Simulation summary

* CsCaAuHg3 [P3m1]: DFT-PBEsol 300 K nanowire resistivity for a square cross section 8 nm on a side 43.3 micro-ohm cm
* Pt2Be [I4/mmm]: DFT-PBEsol 300 K nanowire resistivity for a square cross section 8 nm on a side 9.4 micro-ohm cm
* TaH2 [P63mc]: DFT-PBEsol 300 K nanowire resistivity for a square cross section 8 nm on a side 13.1 micro-ohm cm
* Zr2CCl2 [P-3m1]: DFT-PBEsol 300 K nanowire resistivity for a square cross section 8 nm on a side 52.7 micro-ohm cm
* rock-salt YAs [Fm-3m]: DFT-PBEsol 300 K nanowire resistivity for a square cross section 8 nm on a side 69.7 micro-ohm cm
* LiCu2 [I4/mmm]: DFT-PBEsol 300 K nanowire resistivity for a square cross section 8 nm on a side 11.7 micro-ohm cm
* RbAlSn [P4/nmm]: DFT-PBEsol 300 K nanowire resistivity for a square cross section 8 nm on a side 61.6 micro-ohm cm
* Th3Ti2N6 [I4/mmm]: DFT-PBEsol 300 K nanowire resistivity for a square cross section 8 nm on a side 68.0 micro-ohm cm
* LiCu2P2 [I4/mmm]: DFT-PBEsol 300 K nanowire resistivity for a square cross section 8 nm on a side 26.7 micro-ohm cm
* CaPtGe [I41md]: DFT-PBEsol 300 K nanowire resistivity for a square cross section 8 nm on a side 102.2 micro-ohm cm
* NaCa3N [P63/mmc]: DFT-PBEsol 300 K nanowire resistivity for a square cross section 8 nm on a side 25.9 micro-ohm cm
* CaNiH3 [Pm-3m]: DFT-PBEsol 300 K nanowire resistivity for a square cross section 8 nm on a side 5.7 micro-ohm cm
* ThBiPo [I4/mmm]: DFT-PBEsol 300 K nanowire resistivity for a square cross section 8 nm on a side 40.1 micro-ohm cm
* RhAuBi4 [P4/mmm]: DFT-PBEsol 300 K nanowire resistivity for a square cross section 8 nm on a side 27.7 micro-ohm cm
* VRuOsGa [F-43m]: DFT-PBEsol 300 K nanowire resistivity for a square cross section 8 nm on a side 52.3 micro-ohm cm
* Ti6C [R-3m]: DFT-PBEsol 300 K nanowire resistivity for a square cross section 8 nm on a side 57.1 micro-ohm cm
* LiBaSn3 [I4mm]: DFT-PBEsol 300 K nanowire resistivity for a square cross section 8 nm on a side 34.8 micro-ohm cm
* HfTiGa2 [P4/mmm]: DFT-PBEsol 300 K nanowire resistivity for a square cross section 8 nm on a side 23.2 micro-ohm cm
* PtTl [P6/mmm]: DFT-PBEsol 300 K nanowire resistivity for a square cross section 8 nm on a side 10.4 micro-ohm cm
* NaAgSb [P4/nmm]: DFT-PBEsol 300 K nanowire resistivity for a square cross section 8 nm on a side 33.5 micro-ohm cm
* SrNiBN [P4/nmm]: DFT-PBEsol 300 K nanowire resistivity for a square cross section 8 nm on a side 153.3 micro-ohm cm
* Hf2TcPd [Fm-3m]: DFT-PBEsol 300 K nanowire resistivity for a square cross section 8 nm on a side 24.2 micro-ohm cm
* RhIn2 [Fm-3m]: DFT-PBEsol 300 K nanowire resistivity for a square cross section 8 nm on a side 20.2 micro-ohm cm
* Hf2TcIr [Fm-3m]: DFT-PBEsol 300 K nanowire resistivity for a square cross section 8 nm on a side 34.5 micro-ohm cm